## ZrSnPt2S8 [P-3m1], neutral Pt-on-S antisite (site 2 of 4), 36-atom cell
HSE06+D3(BJ) results
calculated largest eigenvalue gap in the neighborhood of the Fermi level: 1.194 eV
calculated highest occupied to lowest unoccupied eigenvalue gap: 1.194 eV

## AlB₆N₇ [C2, monoclinic], neutral Al vacancy, 56-atom cell, from the pure elements
mBEEF results
remark: doubtful: it includes the strain energy of another functional's geometry
E_form: 6.53 eV

## Sc3SiC [Pm-3m], In substituting for Si, 25% In
MGGAC results
density of states N(E) averaged over approximately E_F ± 0.4 eV: 0.359 states/eV per atom

## Ga₄LaNiRu₂ [R3̄m, rhombohedral], (101̄0) facet, 6.0 Å film
r²SCAN+rVV10 results
density of states N(E) averaged over approximately E_F ± 0.2 eV: 0.612 states/eV per atom